SiOCN glass (H atomic fraction 11%, model stoichiometry Si40O40N18C10H14), reaction Si-O + H2O → Si-OH + H-O of one molecule with one Si-O bond, at one 1.67 Å bond picked for a low product, with the attacked Si bonded to 3 O and 1 C, and the leaving O to 2 Si at an angle of 172° to the bond, before the molecule comes / r2SCAN+rVV10 (remark: the glass is a bond-switching model) / Bader charge on the attacked Si atom 3.09 e / Bader charge of the leaving oxygen -1.64 e
Si36N22C28H54 model of a-SiCN:H at 39 at% H, reaction Si-CH3 + NH3 → Si-NH2 + CH4 of one molecule with one Si-CH3 bond, before reaction, with the molecule sitting by one 1.87 Å bond taken as typical, where the attacked silicon bonds to 2 N and 2 C and the departing carbon to 3 H and 1 Si, making angles of 110°, 111° and 113° with the bond / r2SCAN+rVV10 (remark: the glass is a bond-switching model) / Bader charge on the attacked Si atom 2.94 e / Bader charge of the leaving carbon -0.72 e / net Bader charge on the reacting molecule's N -1.18 e / Bader effective charge of the H atom that undergoes transfer 0.39 e
non-crystalline SiC hydrogenated to 42 at.% H (cell formula Si40C44H60), reaction Si-H + H2 → Si-H + H2 of one molecule with one Si-H bond, at one 1.48 Å bond picked as typical, with the attacked Si bonded to H at 1.48, C at 1.84, C at 1.88 and C at 1.95 Å, and the leaving H to 1 Si, in the product / r2SCAN+rVV10 (remark: the glass is a bond-switching model) / Bader charge on the attacked Si atom 2.71 e / net atomic charge of the molecule's attacking H from Bader analysis -0.67 e
low-k organosilicate glass (SiCOH) with a 2:3 CH3:Si ratio (Si27C18O45H54 supercell), reaction Si-O + HBr → Si-Br + H-O of one molecule with one Si-O bond, after reaction at a single site chosen for low TS energy (bond length 1.63 Å, attacked Si bound to 3 O and 1 C, leaving O bound to 2 Si at 140° to the reacting bond) / r2SCAN+rVV10 (remark: the glass is a bond-switching model) / Bader charge on the attacked Si atom 3.02 e / Bader charge of the leaving oxygen -1.46 e / net Bader charge on the reacting molecule's Br -0.71 e / Bader effective charge of the H atom that undergoes transfer 0.64 e
amorphous La2Si2O7, reaction Si-O + H2O → Si-OH + H-O of one molecule with one Si-O bond, at one 1.62 Å bond picked for a low product, with the attacked Si bonded to 4 O, and the leaving O to 1 Si and 2 La at angles of 100° and 145° to the bond, in the product / r2SCAN+rVV10 (remark: a learned potential made the glass; other bonds change too) / Bader charge on the attacked Si atom 3.23 e / Bader charge of the leaving oxygen -1.37 e / net Bader charge on the reacting molecule's O -1.51 e / Bader effective charge of the H atom that undergoes transfer 0.64 e
amorphous SiO_x network with stoichiometry x = 1.5 (represented by Si44O66), reaction Si-O + H2O → Si-OH + H-O of one molecule with one Si-O bond, encounter complex before reaction at one typical 1.63 Å bond, first shell of attacked Si: 4 O, of departing O: 2 Si, angle at O 156° / r2SCAN+rVV10 (remark: the glass is a bond-switching model) / Bader charge on the attacked Si atom 3.27 e / Bader charge of the leaving oxygen -1.64 e / net Bader charge on the reacting molecule's O -1.25 e / Bader effective charge of the H atom that undergoes transfer 0.61 e
F-doped silicon oxide (SiOF) with 7 at.% F (amorphous Si36F8O68 model), reaction Si-F + NH3 → Si-NH2 + HF of one molecule with one Si-F bond, at one 1.58 Å bond picked as typical, with the attacked Si bonded to F at 1.58, O at 1.61, O at 1.61 and O at 1.61 Å, and the leaving F to 1 Si, at the transition state / r2SCAN+rVV10 (remark: the glass is a bond-switching model) / Bader charge on the attacked Si atom 3.23 e / Bader charge of the leaving fluorine -0.81 e / net Bader charge on the reacting molecule's N -1.52 e / Bader effective charge of the H atom that undergoes transfer 0.60 e
Si46N32C26H28 model of a-SiCN:H at 21 at% H, reaction Si-N + NH3 → Si-NH2 + H-N of one molecule with one Si-N bond, at one 1.73 Å bond picked as typical, with the attacked Si bonded to 1 H, 2 N and 1 C, and the leaving N to 3 Si at angles of 123° and 126° to the bond, with the molecule beside it, before it reacts / r2SCAN+rVV10 (remark: the glass is a bond-switching model; other bonds change too) / Bader charge on the attacked Si atom 2.91 e / Bader charge of the leaving nitrogen -2.33 e / net Bader charge on the reacting molecule's N -1.51 e / Bader effective charge of the H atom that undergoes transfer 0.48 e
amorphous MgSiO3, reaction Si-O + HF → Si-F + H-O of one molecule with one Si-O bond, at one 1.65 Å bond picked for a low transition state, with the attacked Si bonded to 4 O, and the leaving O to 1 Si and 2 Mg at angles of 93° and 113° to the bond, before the molecule comes / r2SCAN+rVV10 (remark: a learned potential made the glass) / Bader charge on the attacked Si atom 3.22 e / Bader charge of the leaving oxygen -1.64 e
amorphous-phase Si4O5N2, reaction Si-N + HF → Si-F + H-N of one molecule with one Si-N bond, at the saddle point, for one site chosen for a low-lying TS (bond length 1.62 Å, attacked Si neighbors: 4 N, leaving N neighbors: 2 Si, Si–N–Si angle: 142°) / r2SCAN+rVV10 (remark: a learned potential made the glass; the attacked bond doesn't fully break) / Bader charge on the attacked Si atom 3.10 e / Bader charge of the leaving nitrogen -2.15 e / net Bader charge on the reacting molecule's F -0.79 e / Bader effective charge of the H atom that undergoes transfer 0.60 e
bond-switch-generated a-SiO2 of normal density, reaction Si-O + NH3 → Si-NH2 + H-O of one molecule with one Si-O bond, no molecule present yet, one scissile bond of 1.63 Å chosen for a low-energy TS, Si to be attacked linked to 4 O, leaving-group O linked to 2 Si at 131° to that bond / r2SCAN+rVV10 (remark: the glass is a bond-switching model) / Bader charge on the attacked Si atom 3.26 e / Bader charge of the leaving oxygen -1.63 e
organosilicate glass (SiCOH) with 25% of its bridges as Si-CH2-Si (Si32C16O48H32 model), reaction Si-C + HCl → Si-Cl + H-C of one molecule with one Si-C bond, pristine host without the molecule, one typical scissile bond (1.84 Å), target Si bearing 3 O and 1 C, leaving-group C attached to 2 H and 2 Si at 105°, 106° and 132° to the scissile bond / r2SCAN+rVV10 (remark: the glass is a bond-switching model) / Bader charge on the attacked Si atom 3.15 e / Bader charge of the leaving carbon -1.47 e
amorphous SiO2 with one OH group to six Si (modelled as Si36O75H6), reaction Si-O + H2O → Si-OH + H-O of one molecule with one Si-O bond, at one 1.62 Å bond picked for a low product, with the attacked Si bonded to 4 O, and the leaving O to 2 Si at an angle of 152° to the bond, at the transition state / r2SCAN+rVV10 (remark: the glass is a bond-switching model) / Bader charge on the attacked Si atom 3.25 e / Bader charge of the leaving oxygen -1.55 e / net Bader charge on the reacting molecule's O -1.42 e / Bader effective charge of the H atom that undergoes transfer 0.64 e
SiBCN glass (H atomic fraction 8%, model stoichiometry Si28B24N54C8H10), reaction Si-C + HBr → Si-Br + H-C of one molecule with one Si-C bond, pre-reaction complex at one 1.93 Å Si–C bond chosen for a low-energy transition state, attacked Si bonded to 3 N and 1 C, leaving C bonded to 2 B and 2 Si at 95°, 112° and 129° to that bond / r2SCAN+rVV10 (remark: the glass is a bond-switching model) / Bader charge on the attacked Si atom 2.90 e / Bader charge of the leaving carbon -2.44 e / net Bader charge on the reacting molecule's Br -0.22 e / Bader effective charge of the H atom that undergoes transfer 0.22 e
amorphous-phase Si3N4, reaction Si-N + HF → Si-F + H-N of one molecule with one Si-N bond, no molecule present yet, one scissile bond of 1.63 Å chosen for a low-energy TS, Si to be attacked linked to 4 N, leaving-group N linked to 2 Si at 113° to that bond / r2SCAN+rVV10 (remark: a learned potential made the glass) / Bader charge on the attacked Si atom 3.05 e / Bader charge of the leaving nitrogen -2.21 e
borophosphosilicate glass (BPSG) with 3 B and 2 P atoms per 14 Si atoms (Si28B6P4O75 cell), reaction Si-O + H2O → Si-OH + H-O of one molecule with one Si-O bond, at a representative 1.61 Å Si–O bond, attacked Si coordinated by 4 O, leaving O by 2 Si, Si–O–Si angle 144°, before adsorption of the molecule / r2SCAN+rVV10 (remark: the glass is a bond-switching model) / Bader charge on the attacked Si atom 3.27 e / Bader charge of the leaving oxygen -1.63 e
a-Si:H (10% H, H12Si108 cell), reaction Si-H + H2O → Si-OH + H2 of one molecule with one Si-H bond, at one 1.5 Å bond picked for a low product, with the attacked Si bonded to 1 H and 3 Si, and the leaving H to 1 Si, with the molecule beside it, before it reacts / r2SCAN+rVV10 (remark: a learned potential made the glass) / Bader charge on the attacked Si atom 0.74 e / Bader charge of the leaving hydrogen -0.62 e / net Bader charge on the reacting molecule's O -1.24 e / Bader effective charge of the H atom that undergoes transfer 0.61 e
amorphous Al2SiO5, reaction Si-O + H2O → Si-OH + H-O of one molecule with one Si-O bond, at one 1.6 Å bond picked as typical, with the attacked Si bonded to 4 O, and the leaving O to 2 Si at an angle of 137° to the bond, in the product / r2SCAN+rVV10 (remark: a learned potential made the glass; other bonds change too; the attacked bond doesn't fully break) / Bader charge on the attacked Si atom 3.25 e / Bader charge of the leaving oxygen -1.52 e / net Bader charge on the reacting molecule's O -1.53 e / Bader effective charge of the H atom that undergoes transfer 0.68 e
phosphosilicate glass with one P to eight Si (modelled as Si32P4O74), reaction Si-O + H2 → Si-H + H-O of one molecule with one Si-O bond, at one 1.63 Å bond picked for a low transition state, with the attacked Si bonded to 4 O, and the leaving O to 2 Si at an angle of 132° to the bond, at the transition state / r2SCAN+rVV10 (remark: the glass is a bond-switching model) / Bader charge on the attacked Si atom 3.21 e / Bader charge of the leaving oxygen -1.52 e / net atomic charge of the molecule's attacking H from Bader analysis -0.49 e / Bader effective charge of the H atom that undergoes transfer 0.44 e
a-SiN:H with 20 at.% H (Si44N62H26 model), reaction Si-N + H2S → Si-SH + H-N of one molecule with one Si-N bond, at one 1.79 Å bond picked for a low transition state, with the attacked Si bonded to 1 H and 3 N, and the leaving N to 1 H and 2 Si at angles of 119° and 126° to the bond, in the product / r2SCAN+rVV10 (remark: the glass is a bond-switching model) / Bader charge on the attacked Si atom 2.91 e / Bader charge of the leaving nitrogen -1.65 e / net Bader charge on the reacting molecule's S -0.67 e / Bader effective charge of the H atom that undergoes transfer 0.44 e
methylated silica glass (SiCOH) with three Si atoms per methyl group (simulation cell Si30C10O55H30), reaction Si-CH3 + NH3 → Si-NH2 + CH4 of one molecule with one Si-CH3 bond, transition structure for one typical scissile bond (originally 1.83 Å), attack at Si bearing 3 O and 1 C, leaving-group C attached to 3 H and 1 Si at 110°, 111° and 111° to the intact bond / r2SCAN+rVV10 (remark: the glass is a bond-switching model) / Bader charge on the attacked Si atom 3.18 e / Bader charge of the leaving carbon -0.60 e / net Bader charge on the reacting molecule's N -1.49 e / Bader effective charge of the H atom that undergoes transfer 0.38 e
methyl-terminated OSG (SiCOH) with Me/Si = 1.0 (Si22C22O33H66 cell), reaction Si-CH3 + HCl → Si-Cl + CH4 of one molecule with one Si-CH3 bond, in the TS for one 1.85 Å bond picked for low TS energy, with 2 O and 2 C on the attacked Si and 3 H and 1 Si on the leaving C, whose other bonds make 111°, 111° and 113° with the reacting bond / r2SCAN+rVV10 (remark: the glass is a bond-switching model) / Bader charge on the attacked Si atom 2.99 e / Bader charge of the leaving carbon -0.39 e / net Bader charge on the reacting molecule's Cl -0.72 e / Bader effective charge of the H atom that undergoes transfer 0.10 e
amorphous SiO_x network with stoichiometry x = 1.75 (represented by Si40O70), reaction Si-O + H2O → Si-OH + H-O of one molecule with one Si-O bond, in the final state of the reaction at Si in 4-fold O coordination, cleaving a typical 1.63 Å bond to O that linked 2 Si at an angle of 139° / r2SCAN+rVV10 (remark: the glass is a bond-switching model; other bonds change too) / Bader charge on the attacked Si atom 3.26 e / Bader charge of the leaving oxygen -1.43 e / net Bader charge on the reacting molecule's O -1.52 e / Bader effective charge of the H atom that undergoes transfer 0.64 e